Computed values

Compound; Case; Method; Remark; Result
aqueous [Hf(C4H3O5)(OH)3]²⁻; "distorted octahedral, singlet, ligand bound by 1 alcohol O and 2 carboxyl O; ligand, in any protonation state: L-malate"; ωB97M-V/SMD//B3LYP-D4 with no outer waters; -; "HOMO energy -9.241 eV; E_LUMO (possibly a diffuse state) 0.893 eV; solvation energy from a continuum solvent model -785.8 kJ mol⁻¹; dipole moment about the center of mass 6.14 D"
β-Si3N4(0001) with surface densities of 6.0 nm⁻² for NH2 and 6.0 nm⁻² for NH; "band of the Hf-N stretch of N bonded to two C and Hf (mixed with the rock of CH3 bonded to N; one mode per cell) at the reacting site before the step N-Hf(NH2)(NMe2)2* + NH3 → N-Hf(NH2)2(NMe2)* + HNMe2 (earlier: Hf(NMe2)4 binds at N-H and loses NMe2 as HNMe2, then NH3 replaces the grafted group's NMe2 with NH2, releasing HNMe2), 1.5 nm² surface cell"; DFT (PBEsol); not checked against measurements; IR intensity per cell with the field normal to the surface 0.9 km/mol
gas-phase protolysis TaH3Cp2 + CH3SH → TaH2(CH3S)Cp2 + H2; -; transition-state theory with Eckart tunneling on ωB97M-V//ωB97X-D3(BJ); this method missed its lab check on rates; "log10 of the bimolecular rate constant in cm³/(molecule·s) at 100 °C (high-pressure limit) -33.0; log10 of the bimolecular rate constant in cm³/(molecule·s) at 200 °C (high-pressure limit) -29.0; log10 of the bimolecular rate constant in cm³/(molecule·s) at 300 °C (high-pressure limit) -26.4; log10 of the bimolecular rate constant in cm³/(molecule·s) at 400 °C (high-pressure limit) -24.6"
indium zinc oxide (amorphous, 1 In per 2 Zn); "O atom (bonded to 3 In and 1 Zn; 2.76 Å from the defect) at interstitial H (charge -1; as H on metal; nearest metals Zn at 1.6 Å, Zn at 1.8 Å, Zn at 2.5 Å, In at 2.9 Å and Zn at 3.3 Å)"; DFT (r2SCAN); "not checked against measurements; a learned potential made the glass; usually not the lowest form at this charge; without the cell's charged background, about 0.2 eV higher per unit of positive charge; with the core hole its sign may differ"; "O 1s BE shift (initial state only) vs. mean O BE of the defect-free film 0.08 eV; initial-state oxygen 1s core-electron binding energy minus that of the same atom without the defect 0.14 eV"
gaseous RuH(iPr-amd)(CO)2; name: dicarbonyl(N,N'-diisopropylacetamidinato)hydridoruthenium; ωB97X-D3(BJ); -; zero-point vibrational energy 7.435 eV
indium zinc oxide (amorphous, 1 In per 5 Zn); "Zn atom (with a share of the trapped electrons; neighbours O at 1.96, 1.96 and 2.13 Å; nearest metal In at 2.61 Å; 4.0 Å from the defect) at interstitial H (charge -1; as a hydroxyl; nearest metals Zn at 2.3 Å, Zn at 2.3 Å, Zn at 2.5 Å, Zn at 2.5 Å and In at 2.6 Å)"; DFT (r2SCAN); "not checked against measurements; a learned potential made the glass; it may ionize in a larger cell; metals trap two of the electrons, and in HSE06 such forms are almost never as stable as charge +1; without the cell's charged background, about 0.2 eV higher per unit of positive charge; with the core hole its sign may differ"; "Zn 1s BE shift (initial state only) vs. mean Zn BE of the defect-free film 0.75 eV; initial-state zinc 1s core-electron binding energy minus that of the same atom without the defect 0.53 eV"
InGaZnO4 (amorphous); reaction Ga-O + CH3OH → Ga-OCH3 + H-O of one molecule with one Ga-O bond, for cleavage of one 1.84 Å bond chosen for its low final-state energy, with attack on Ga bound to 4 O and the leaving O bridging 2 Ga and 1 Zn at 111° and 123° to the cleaved bond; r2SCAN on r2SCAN+rVV10 geometries; "barely checked against measurements; a learned potential made the glass; other bonds change too; probably about 0.2 eV too low, to judge by coupled cluster on molecules; the search is unsure in glasses with a metal; includes the molecule's move from another atom, where it may react more easily"; transition-state energy above the molecule's lowest state beside the bond 0.77 eV
α-cristobalite SiO2(101) with 4.9 Q3 silanols (single Si-OH) per nm²; "reaction O-Mn(EtCp)* + H2O → O-Mn(OH)* + EtCpH (co-reactant's ligand exchange; following O-H* + Mn(EtCp)2 → O-Mn(EtCp)* + EtCpH; the grafted Mn is bonded to one O and one OH of the surface), 1.63 nm² supercell"; transition-state theory on RPBE//r2SCAN+rVV10; r2SCAN+rVV10 missed its lab check on barriers; "common logarithm of the barrier-crossing frequency per free site, in s⁻¹, from the gas at 1 Torr and 100 °C 0.2; common logarithm of the barrier-crossing frequency per free site, in s⁻¹, from the gas at 1 Torr and 200 °C 0.5; common logarithm of the barrier-crossing frequency per free site, in s⁻¹, from the gas at 1 Torr and 300 °C 0.7; common logarithm of the barrier-crossing frequency per free site, in s⁻¹, from the gas at 1 Torr and 400 °C 0.9; log10 k_ads→TS (k in s⁻¹) at 100 °C 8.9"
H interstitial adjacent to the In-terminated InAs(001)/HfO2 interface; 1.8 Å into the InAs from interface 1, the upper cation-terminated (001) face of InAs against HfO2, bonded to 1 O at charge +1, bonded to 1 In at charge -1; hybrid DFT (HSE06); one site in one model; "net spin moment of the cell at charge -1 0.00 Bohr magnetons; shortest bond distance from the H atom, to a neighbouring In, charge state -1 1.798 Å; atomic charge of H in the intrinsic atomic orbital basis, charge state -1 -0.21 e"
gas-phase ligand substitution of Sn(CH3)4 with SiH3N(CH3)2, giving Sn(N(CH3)2)(CH3)3 and releasing SiH3CH3; -; ωB97M-V//ωB97X-D3(BJ); not checked against measurements; "enthalpy of reaction at 298 K 30.6 kJ mol⁻¹; Δ_rG(100 °C, 1 bar) 31.3 kJ mol⁻¹; Δ_rG(200 °C, 1 bar) 31.8 kJ mol⁻¹; Δ_rG(300 °C, 1 bar) 32.3 kJ mol⁻¹; Δ_rG(400 °C, 1 bar) 32.9 kJ mol⁻¹"
the reaction CH3CH2I* → CH3CHI* + H* on Ir(111) precovered with 2.9 PF3 per nm²; 1.03 nm² cell; harmonic transition-state theory on rev-vdW-DF2; "this method missed its lab check on clean surfaces' barriers; any barrier to entering the layer is left out; further bonds break past the saddle"; log₁₀ of the reaction probability per gas-surface collision at 300 °C, without blocking by the layer -1.6
N vacancy with added F near the interface of SiO2 on the polar faces of GaN; depth 5.9 Å in the GaN, N-polar (000-1) face against SiO2, interface 2; hybrid DFT (HSE06); "one site in one model; shallow levels aren't counted"; "charge state with minimum formation energy at the GaN VBM 2 e; thermodynamically stable charge state at E_F = E_CBM in GaN 0.00 e"